Simulation summary

Crystal & Space group & System & Functional & Remark & Result \\
\hline
Sb2SeTe2 & Pnma, orthorhombic & Sb(Se)^0 defect, 40-atom supercell & r²SCAN & doubtful & total spin magnetic moment of the cell 1 μ_B \\
ordered Hf0.5Ti0.5Br3 & P-31m, trigonal & V(Br)^0 defect, 24-atom supercell & HSEsol & - & total spin magnetic moment of the cell 3 μ_B; maximum site-projected spin moment 1.360 μ_B \\
YInZnS3 & Cmcm, orthorhombic & Y(Zn)^0 defect, 36-atom supercell & HLE17 & - & total spin magnetic moment of the cell 1 μ_B; maximum site-projected spin moment 0.175 μ_B \\
hexagonal Ga2S3 & P61 & Pb substituting for Ga (site 2 of 2), 1 in 12 & r2SCAN+rVV10 & - & total spin magnetic moment of the cell 1 μ_B; maximum site-projected spin moment 0.245 μ_B \\
NiNbO4 & I41md, tetragonal & V(Nb)^0 defect, 36-atom supercell & optB88-vdW & - & total spin magnetic moment of the cell 6.991 μ_B; maximum site-projected spin moment 0.854 μ_B \\
c-Zr3N4 & I-43d & Re substituting for Zr, 1 in 12 & BEEF-vdW & - & total spin magnetic moment of the cell 0.925 μ_B; maximum site-projected spin moment 0.500 μ_B \\
RhPO5 & C2/c, monoclinic & V(O)^0 defect (site 2 of 3), 28-atom supercell & HISS & - & total spin magnetic moment of the cell 0.000 μ_B; maximum site-projected spin moment 0.932 μ_B \\
alpha-cristobalite SiO2 & P41212, tetragonal & H(O) defect, sublattice concentration 1/32 & PBEsol & - & total spin magnetic moment of the cell 1 μ_B; maximum site-projected spin moment 0.133 μ_B \\
MgPbSnSe3 & P3m1, trigonal & Pb(Se)^0 defect (next to 3 Mg and 3 Sn), 54-atom supercell & r²SCAN & doubtful: the moment doesn't fit the electron count, so bands are partly filled on this k-mesh & total spin magnetic moment of the cell 1 μ_B; maximum site-projected spin moment 0.188 μ_B \\
KLaIn2Cl6 & R3, rhombohedral & V(Cl)^0 defect (site 1 of 2), 30-atom supercell & r2SCAN+rVV10 & - & total spin magnetic moment of the cell 1 μ_B; maximum site-projected spin moment 0.169 μ_B \\
ordered Hf0.75Ti0.25O2 & Pm, monoclinic & P(O) defect (site 4 of 8), sublattice concentration 1/32 & PBEsol & - & total spin magnetic moment of the cell 1 μ_B; maximum site-projected spin moment 0.308 μ_B \\
BaLa2S4 & I-42d, tetragonal & K(Ba) defect, sublattice concentration 1/4 & HSE06 & doubtful & total spin magnetic moment of the cell 1 μ_B \\
hafnon (HfSiO4) & - & Cu(Hf) defect, sublattice concentration 1/8 & SOGGA & doubtful: the cell isn't fully relaxed & total spin magnetic moment of the cell 2.763 μ_B; maximum site-projected spin moment 0.878 μ_B \\
In5AlP5Sb & P3m1 & Si substituting for P (site 2 of 5), 1 in 15 & r2SCAN+D3(BJ) & doubtful: the moment doesn't fit the electron count, so bands are partly filled on this k-mesh & total spin magnetic moment of the cell 0.555 μ_B; maximum site-projected spin moment 0.051 μ_B \\
BaSrHfZrO6 & P21, monoclinic & Sc(Ba) defect, sublattice concentration 1/4 & LC-ωPBE & - & total spin magnetic moment of the cell 1 μ_B; maximum site-projected spin moment 0.703 μ_B \\
MnBi2S4 & I41/amd, tetragonal & Ge(Bi) defect, sublattice concentration 1/8 & LDA & doubtful & total spin magnetic moment of the cell 0.002 μ_B; maximum site-projected spin moment 4.215 μ_B \\